According to PBEsol, Cl diffusion along the coincidence interface of Rh(111) with O-terminated α-quartz SiO₂(0001) (surface cell ratio 13:4, misorientation 13.9°, ε1 = -1.5% and ε2 = -1.5% in SiO₂) (remark: the same calculation in r2SCAN missed its lab check; an idealized interface; metastable, as the host can rebuild around the defect) has an energy of the Cl interstitial or interstitialcy above the most stable state of Cl there of 0.58 eV.